| Compound | Space group | Case | Functional | Remark | Result |
|---|---|---|---|---|---|
| diamond cubic Si | - | S_Si–Au_Si center, charge 0, spin 1/2, about Cs symmetry, nucleus: Si with 3 Si at 2.32 to 2.34 Å and 1 Au at 2.35 Å, 2.35 Å from the atom with the most spin | PBEsol on HSE06 geometries | - | net spin on the atom (in its Voronoi cell) 0.020 electrons |
| monoclinic HfO₂ | P2₁/c | Br_O, charge 0, spin 1/2, on the O site with 3 Hf at a mean 2.08 Å, about C1 symmetry, nucleus: Hf with 7 O at 2.04 to 2.28 Å, 3.05 Å from the atom with the most spin | r2SCAN on HSE06 geometries | - | net spin on the atom (in its Voronoi cell) 0.173 electrons |
| α-quartz SiO₂ | P3₂21 | Oᵢ–Zr_Si center, charge +1, spin 1/2, about C1 symmetry, nucleus: Si with 4 O at 1.59 to 1.71 Å, 2.52 Å from the atom with the most spin | HSE06 | - | net spin on the atom (in its Voronoi cell) 0.004 electrons; net s spin on the atom (in its PAW sphere) -0.001 electrons; net d spin on the atom (in its PAW sphere) 0.003 electrons |
| 4H-SiC | P63mc | Sc on Si's site next to interstitial O, 4H polytype, charge 0, spin 1/2, on the quasi-cubic site of Si, about Cs symmetry, nucleus: Si with 4 C at 1.84 to 1.93 Å, 4.8 Å from the atom with the most spin | HSE06 | - | net spin on the atom (in its Voronoi cell) 0.007 electrons; net s spin on the atom (in its PAW sphere) 0.001 electrons; net p spin on the atom (in its PAW sphere) 0.004 electrons; net d spin on the atom (in its PAW sphere) 0.002 electrons |
| ordered Hf₀.₅Zr₀.₅O₂ | Pc | Ta_Hf–Al_Zr center, polar orthorhombic phase, Hf and Zr in alternate (001) planes, charge -1, spin 1/2, about C1 symmetry, nucleus: Ta with 7 O at 2.01 to 2.29 Å, part of the defect and with the most spin | r2SCAN on HSE06 geometries | - | net spin on the atom (in its Voronoi cell) 0.640 electrons |
| wurtzite GaN | - | Mn_Ga–Ca_Ga center, charge +1, spin 1, about Cs symmetry, nucleus: Mn with 4 N at 1.73 to 1.83 Å, part of the defect and with the most spin | DD-PBE0 on HSE06 geometries | - | net spin on the atom (in its Voronoi cell) 2.013 electrons |
| alpha-Al2O3 | R-3c | Hf on Al's site next to Zr on Al's site, charge +1, spin 1/2, about C3 symmetry, nucleus: Hf with 6 O at 2.00 to 2.13 Å, part of the defect, 2.75 Å from the atom with the most spin | PBEsol on HSE06 geometries | - | net spin on the atom (in its Voronoi cell) 0.258 electrons |
| cubic Y₂O₃ | Ia3̄ | Sb_Y, charge +1, spin 1/2, on the Y site with 6 O at a mean 2.28 Å, about C3 symmetry, nucleus: Y with 6 O at 2.24 to 2.33 Å, 4.01 Å from the atom with the most spin, mean of 3 alike | HSE06 | this charge is never the stable one | net spin on the atom (in its Voronoi cell) 0.003 electrons; net p spin on the atom (in its PAW sphere) 0.001 electrons; net d spin on the atom (in its PAW sphere) 0.002 electrons |